First-principles data

Compound & Space group & Method & Remark & Second-harmonic generation coefficient d11 [pm/V] & Second-harmonic generation coefficient d33 [pm/V] & Second-harmonic generation coefficient d31 [pm/V] & Second-harmonic generation coefficient d22 [pm/V] \\
\hline
Mg$_{3}$Ga$_{2}$S$_{6}$ & R3 & r²SCAN & signs depend on the cell's orientation & 8.78 & 3.20 & -2.63 & -0.03 \\